Calculated properties

[r2SCAN+rVV10+SOC] Mg2Cd5S7 (R3m): mean atomic volume = 24.3 Å³ per atom
[r2SCAN+D3(BJ)] HfZr2S2Se2Te2 (Cm), (001)-plane biaxial strain: +2.4%: longest S bond length in the first coordination shell = 2.599 Å, lattice strain perpendicular to the (001) planes = -1.125 %